Simulation summary

Crystal	Symmetry	Functional	Remark	Formation energy [eV per atom]
yttrium aluminum nitride (YAl3N4)	Cmmm, No. 65	LDA	doubtful: it includes the strain energy of another functional's geometry	-1.51
Mg2SnSiN4	I-4	PBE	-	-0.72